Compound, Case, Method, Remark, Reaction energy (electronic) [eV], ΔG at 200 °C with each gas at 1 bar [eV], ΔG at 300 °C with each gas at 1 bar [eV], ΔG at 400 °C with each gas at 1 bar [eV]
reaction 15/4 Cu(s) + SiH4(g) → 1/4 Cu15Si4(s) + 2 H2(g), -, r2SCAN+rVV10//rev-vdW-DF2, not checked against measurements, -0.60, -1.19, -1.30, -1.42
the reaction Ti(N(CH3)2)2Cl2(g) + 3 SiH3N(CH3)2(g) → TiSi2(s) + 5 CH3NCH2(g) + SiCl2(g) + 7 H2(g), -, rev-vdW-DF2, "this method missed its lab check, putting depositions too far uphill", 8.35, 1.77, 0.63, -0.52
reaction MoCp(CO)2(NO)(g) + 17/18 O3(g) → Mo(s) + 5/6 CpH(g) + 2 CO2(g) + 5/6 CO(g) + NO(g), -, r2SCAN+rVV10//rev-vdW-DF2, "this method missed its lab check, putting depositions too far uphill", -4.88, -6.75, -7.12, -7.48
reaction Ir(acac)3(g) + AlH3(N(CH3)3)(g) → IrAl(s) + 6 C2H4(g) + 3 HCHO(g) + HCN(g) + 2 CO(g) + H2O(g), acac: acetylacetonate, rev-vdW-DF2, "this method missed its lab check, putting depositions too far uphill", 8.11, -1.19, -2.95, -4.70
reaction Rh(C2H4)2Cp(g) + 23/2 H2(g) → Rh(s) + 9 CH4(g), -, rev-vdW-DF2, "this method missed its lab check, putting depositions too far uphill", -10.40, -7.09, -6.76, -6.38
reaction Ru(C6H6)(tmm)(g) + 8 N2O(g) → Ru(s) + C6H6(g) + 4 CO2(g) + 3 H2(g) + 8 N2(g), tmm: trimethylenemethane, r2SCAN+rVV10//rev-vdW-DF2, "this method missed its lab check, putting depositions too far uphill", -20.24, -25.74, -26.70, -27.69
reaction Ir(MeCp)(chd)(g) + 3/16 chd(g) → Ir(s) + cyclo[C(CH2)CHCHCHCH](g) + C6H6(g) + 9/8 CH4(g), "chd: 1,3-cyclohexadiene", rev-vdW-DF2, "this method missed its lab check, putting depositions too far uphill", -0.60, -2.19, -2.49, -2.79
reaction NiCp2(g) + 2 SiH4(g) → NiSi2(s) + 1/2 CpH(g) + 15/4 C2H4(g), -, r2SCAN+rVV10//rev-vdW-DF2, "this method missed its lab check, putting depositions too far uphill", -2.30, -2.88, -3.09, -3.30
reaction Ir(EtCp)(cod)(g) + SiCl4(g) + 9/2 H2(g) → IrSi(s) + cyclo[C(CHCH3)CHCHCHCH](g) + 2 C2H4(g) + C2H2(g) + 2 CH4(g) + 4 HCl(g), "cod: 1,5-cyclooctadiene", rev-vdW-DF2, "this method missed its lab check, putting depositions too far uphill", 3.73, 0.36, -0.35, -1.05
reaction Ta(CH3O)5(g) + Si2Cl6(g) → TaSi2(s) + 5 CO(g) + 9/2 H2(g) + 6 HCl(g), -, optB88-vdW//rev-vdW-DF2, "this method missed its lab check, putting depositions too far uphill", 15.21, 4.75, 2.96, 1.17
the reaction 2 NiCp2(g) + Si3H8(g) → Ni2Si(s) + 2 cyclo[CH(SiH3)CHCHCHCH](g) + 2 CpH(g), -, optB88-vdW//rev-vdW-DF2, "this method missed its lab check, putting depositions too far uphill", -3.64, -4.08, -4.20, -4.30
reaction Rh(EtCp)(chd)(g) → Rh(s) + 35/4 C(s) + 17/4 CH4(g), "chd: 1,3-cyclohexadiene", RPBE//rev-vdW-DF2, "this method missed its lab check, putting depositions too far uphill", -4.25, -6.39, -6.79, -7.17
reaction Sc(N(CH3)2)3(g) + 3 [Al(CH3)2Cl]2(g) + 3 H2(g) → Al3Sc(s) + 3 Al(CH3)Cl2(g) + 3 HCN(g) + 12 CH4(g), -, r2SCAN+rVV10//rev-vdW-DF2, "this method missed its lab check, putting depositions too far uphill", 1.59, -5.50, -6.93, -8.32
reaction 2 Co(CO)3(NO)(g) + 9 AlH(CH3)2(g) → Co2Al9(s) + 2 HCN(g) + 8 CO(g) + 19/2 H2(g) + 14 CH3(g), -, optB88-vdW//rev-vdW-DF2, "this method missed its lab check, putting depositions too far uphill", 26.18, 11.20, 8.56, 5.93
the reaction Ru(CO)5(g) + 3 [AlH(CH3)2]2(g) → RuAl6(s) + 5 CO(g) + 6 CH3(g) + 6 CH4(g), -, optB88-vdW//rev-vdW-DF2, "this method missed its lab check, putting depositions too far uphill", 10.51, 2.22, 0.59, -1.00
the reaction 4 CoAl(s) + CoH(PF3)4(g) → 4 AlF3(s) + Co2P(s) + 3 CoP(s) + 1/2 H2(g), -, optB88-vdW//rev-vdW-DF2, "this method missed its lab check, putting depositions too far uphill", -20.88, -19.64, -19.37, -19.11
reaction 7 NiSi2(s) + Ni(CO)4(g) → 8 NiSi(s) + 2 SiO2(s) + 4 SiC(s), -, optB88-vdW//rev-vdW-DF2, "this method missed its lab check, putting depositions too far uphill", -15.77, -13.82, -13.42, -13.03
reaction Mo(N(CH3)2)4(g) + 2 SiH3N(CH3)2(g) → MoSi2(s) + 6 HN(CH3)2(g), -, optB88-vdW//rev-vdW-DF2, "this method missed its lab check, putting depositions too far uphill", -2.09, -3.60, -4.00, -4.39
the reaction Pt(CH3)2(cod)(g) + SiH2I2(g) → PtSi(s) + 4 C2H2(g) + 3 H2(g) + 2 CH3(g) + 2 I(g), "cod: 1,5-cyclooctadiene", rev-vdW-DF2, "this method missed its lab check, putting depositions too far uphill", 15.10, 7.78, 6.47, 5.16
reaction Al(CH3CH(CH2)CH3)3(g) → 1/4 Al4C3(s) + 9/2 C(s) + 27/4 CH4(g), -, rev-vdW-DF2, "this method missed its lab check, putting depositions too far uphill", -2.94, -6.81, -7.52, -8.21
reaction 7 CuAl2(s) + Al(C2H5)3(g) → 2 Al4C3(s) + 7 CuAl(s) + 15/2 H2(g), -, rev-vdW-DF2, "this method missed its lab check, putting depositions too far uphill", -0.59, -4.89, -5.46, -6.04
reaction 20 NiSi2(s) + Ni(iPr-dad)2(g) → Si3N4(s) + 21 NiSi(s) + 16 SiC(s) + 16 H2(g), "iPr-dad: 1,4-diisopropyl-1,4-diazabutadiene", r2SCAN+rVV10//rev-vdW-DF2, "this method missed its lab check, putting depositions too far uphill", -13.74, -24.35, -25.81, -27.31
reaction Co(acac)3(g) + 2 SiHCl3(g) + 3/2 H2(g) → CoSi(s) + SiCl4(g) + 6 C2H4(g) + 3 CO2(g) + 2 HCl(g), acac: acetylacetonate, r2SCAN+rVV10//rev-vdW-DF2, "this method missed its lab check, putting depositions too far uphill", 5.53, -0.39, -1.55, -2.69
reaction 5 TaN(s) + NH3(g) → Ta5N6(s) + 3/2 H2(g), -, rev-vdW-DF2, not checked against measurements, -0.01, -0.57, -0.62, -0.67
reaction 3 Rh(CH2CHCH2)3(g) + 4 SiH3CH3(g) → Rh3Si4(s) + 31/3 CH3CHCH2(g) + 7/2 H2(g), -, r2SCAN+rVV10//rev-vdW-DF2, "this method missed its lab check, putting depositions too far uphill", -8.66, -13.65, -14.71, -15.75
reaction 2 NiAl(s) + Al(CH3CH(CH2)CH3)3(g) → Ni2Al3(s) + 21/4 C(s) + 27/4 CH4(g), -, optB88-vdW//rev-vdW-DF2, "this method missed its lab check, putting depositions too far uphill", -3.13, -6.94, -7.64, -8.32
reaction Rh(C2H4)2Cp(g) + 2 AlH(CH3)2(g) → RhAl(s) + AlCp(g) + 1/3 CH2CHCCH(g) + 2 C2H4(g) + H2(g) + 8/3 CH4(g), -, RPBE//rev-vdW-DF2, "this method missed its lab check, putting depositions too far uphill", -2.67, -4.81, -5.24, -5.66
reaction 3 Ir(C2H4)2Cp(g) + 10 SiH2I2(g) → Ir3Si5(s) + 3 CpH(g) + 5 SiI4(g) + 6 C2H4(g) + 17/2 H2(g), -, RPBE//rev-vdW-DF2, "this method missed its lab check, putting depositions too far uphill", -5.18, -10.64, -11.69, -12.74
reaction 2 Ru(dmbd)(CO)3(g) + 3 SiH4(g) → Ru2Si3(s) + 4 CH3CCH(g) + 6 CO(g) + 8 H2(g), "dmbd: 2,3-dimethylbutadiene", r2SCAN+rVV10//rev-vdW-DF2, "this method missed its lab check, putting depositions too far uphill", 10.69, 0.83, -0.97, -2.77
the reaction Ni(Me-amd)2(g) + SiH2I2(g) → NiSi(s) + 2 HMe-amd(g) + I2(g), "HMe-amd: N,N'-dimethylacetamidine, Me-amd: N,N'-dimethylacetamidinate", optB88-vdW//rev-vdW-DF2, "this method missed its lab check, putting depositions too far uphill", -0.94, -1.36, -1.47, -1.59
reaction 3/2 TiSi(s) + SiH3Cl(g) → 5/4 TiSi2(s) + 1/4 TiCl4(g) + 3/2 H2(g), -, rev-vdW-DF2, "this method missed its lab check, putting depositions too far uphill", -0.41, -0.79, -0.86, -0.93
reaction 3 Al(CH3)3(g) + TiI4(g) → Al3Ti(s) + 5/2 C2H6(g) + 4 CH3I(g), -, optB88-vdW//rev-vdW-DF2, "this method missed its lab check, putting depositions too far uphill", 1.97, 1.65, 1.55, 1.45